Computed values

Q: What does r²SCAN ΔSCF on r²SCAN+rVV10 geometries give for an F atom (in F5W; bonded to W, and to Zn of the surface) of the adsorbed product of the step WF6 → WF5* + F* on clean wurtzite ZnO(10-10) (θ = 0.75 nm⁻²) (remark: its lab check passed, but had no case like this; the product may have lower forms; less sure, as electrons probably drifted into a level that the hole pulls down)?
A: The F 1s core-level binding energy (CLBE, from the surface's pre-adsorption vacuum level, aligned to one measured peak) is 691.19 eV.

Task: estimate the r²SCAN ΔSCF on r²SCAN+rVV10 geometries result for an F atom (in F3S, which has no bond to the surface; bonded to S; F-S 1.58 Å; one of 2 alike) of reacted SF6 (split into F3S (with no bond to the surface), 2 × F (on In) and F (on P)) on pristine InP(110) (θ = 0.68 nm⁻²) (remark: its lab check passed, but had no case like this; other products may be lower; less sure, as electrons probably drifted into a level that the hole pulls down).
Answer: F 1s core-level binding energy (CLBE, from the surface's pre-adsorption vacuum level, aligned to one measured peak) 692.84 eV

Task: estimate the PBEsol ΔSCF on r²SCAN+rVV10 geometries result for a surface F atom (bonded to Hf; 1.7 Å below the adsorbate-free surface's top heavy atom) beside intact adsorbed CO2 on amorphous HfO2 with 6.7 F atoms/nm² (θ = 0.84 nm⁻²) (remark: its lab check passed, but had no case like this; one small patch, and a learned potential made the glass; the surface is metastable, as it has a lower form; a bond of the surface opens).
Answer: F 1s core-level binding energy (CLBE, from the surface's pre-adsorption vacuum level, aligned to one measured peak) 690.46 eV

Task: estimate the r²SCAN ΔSCF on r²SCAN+rVV10 geometries result for an F atom (in F4W; bonded to W; one of 2 alike) of the adsorbed product of the step O-H* + O-WF5* → (O)2WF4* + HF (earlier: WF6 binds at O-H and loses F as HF) on α-cristobalite SiO2 (101) with silanol number αOH = 4.9 nm⁻² (single silanols) (θ = 0.61 nm⁻²) (remark: its lab check passed, but had no case like this; the product may have lower forms; less sure, as electrons probably drifted into a level that the hole pulls down).
Answer: F 1s core-level binding energy (CLBE, from the surface's pre-adsorption vacuum level, aligned to one measured peak) 691.43 eV

Q: What does PBEsol ΔSCF on r²SCAN+rVV10 geometries give for an F atom (in F2S; bonded to S; F-S 1.57 Å) of reacted SF6 (split into F2S (on N) and 4 × F (on Si)) on clean (0001) surface of β-Si3N4 (θ = 0.67 nm⁻²) (remark: its lab check passed, but had no case like this; the surface is metastable, as it has a lower form; other products may be lower)?
A: The F 1s core-level binding energy (CLBE, from the surface's pre-adsorption vacuum level, aligned to one measured peak) is 692.80 eV.

Q: What does PBEsol ΔSCF on r²SCAN+rVV10 geometries give for an F atom (in C2F3O2; bonded to C; one of 3 alike) of reacted CF3COOH (split into C2F3O2 (on Zr) and H (on O)) on pristine (-111) facet of m-ZrO2 (θ = 0.75 nm⁻²) (remark: its lab check passed, but had no case like this; other products may be lower)?
A: The F 1s core-level binding energy (CLBE, from the surface's pre-adsorption vacuum level, aligned to one measured peak) is 692.97 eV.

Q: What does HSE06 ΔSCF on r²SCAN+rVV10 geometries give for an F atom (in F3S; bonded to S; F-S 1.56 Å; one of 2 alike) of reacted SF4 (split into F3S (on O) and F (on Al)) on bare α-Al2O3(0001) (coverage 0.73 per nm²) (remark: its lab check passed, but had no case like this; other products may be lower; less sure, as electrons probably drifted into a level that the hole pulls down)?
A: The F 1s core-level binding energy (CLBE, from the surface's pre-adsorption vacuum level, aligned to one measured peak) is 693.13 eV.

Q: What does r²SCAN ΔSCF on r²SCAN+rVV10 geometries give for an F atom (in F5W; bonded to W; F-W 1.88 Å) of the adsorbed product of the step S-H* + WF6 → S-WF5* + HF on zinc-blende ZnS(110) with one H2S per outermost Zn, two thirds intact and one third as SH + H (θ = 0.82 nm⁻²) (remark: its lab check passed, but had no case like this; the surface is metastable, as it has a lower form; the product may have lower forms; less sure, as electrons probably drifted into a level that the hole pulls down)?
A: The F 1s core-level binding energy (CLBE, from the surface's pre-adsorption vacuum level, aligned to one measured peak) is 689.14 eV.

Task: estimate the PBEsol ΔSCF on HSE06 geometries result for an added F atom (bonded to 1 Si at 1.62 Å; 0.2 Å into the Si from the interface) at an N vacancy with added 2 F (charge 0; spin moment 1 μB; at the interface) in a stack of Si3N4 on Si(001) (remark: atoms' shifts narrowly missed their lab check; one small model of the interface; the mean of any spin-split line).
Answer: F 1s peak position in binding energy (zero at the Si VBM, one-point experimental calibration) 685.30 eV

Q: What does HSE06 ΔSCF on r²SCAN+rVV10 geometries give for an F atom (bonded to 3 La of the surface) of reacted ClF3 (split into ClF2 (on La) and F (on La)) on (0001)-oriented hexagonal La2O3 with a hydroxylated surface carrying 10.0 OH sites per nm² (θ = 0.83 nm⁻²) (remark: its lab check passed, but had no case like this; one of several forms of this termination; the surface is metastable, as it has a lower form; other products may be lower; a little less sure, as it converged slowly)?
A: The F 1s core-level binding energy (CLBE, from the surface's pre-adsorption vacuum level, aligned to one measured peak) is 687.40 eV.

Q: What does PBEsol ΔSCF on r²SCAN+rVV10 geometries give for an F atom (bonded to 2 In of the surface) of reacted HF (split into F (on In) and H (on O)) on In2O3(111) (bixbyite, clean surface) (θ = 0.56 nm⁻²) (remark: its lab check passed, but had no case like this; other products may be lower)?
A: The F 1s core-level binding energy (CLBE, from the surface's pre-adsorption vacuum level, aligned to one measured peak) is 688.69 eV.

Task: estimate the r²SCAN ΔSCF on HSE06 geometries result for an added F atom (bonded to 1 Si at 1.61 Å; 0.4 Å into the amorphous SiO2 from the interface at the Si face (0001) of 4H-SiC) at a regular C-C bond with added 2 F (charge 0; 0.4 Å into the 4H-SiC from the interface at the Si face (0001) of 4H-SiC) in a stack of SiO2 on the polar faces of 4H-SiC (model 4) (remark: atoms' shifts narrowly missed their lab check; one small model of the interface; a bond of the stack has broken; the named bond stays whole, and another breaks).
Answer: F 1s BE (vs. 4H-SiC VBM, calibrated to one measured line) 684.59 eV

Task: estimate the PBEsol ΔSCF on r²SCAN+rVV10 geometries result for an F atom (in F5W; bonded to W; F-W 1.89 Å; one of 4 alike) of the adsorbed product of the step WF6 → WF5* + F* on pristine GaAs(110) (θ = 0.74 nm⁻²) (remark: its lab check passed, but had no case like this; the product may have lower forms; less sure, as electrons probably drifted into a level that the hole pulls down).
Answer: F 1s core-level binding energy (CLBE, from the surface's pre-adsorption vacuum level, aligned to one measured peak) 690.05 eV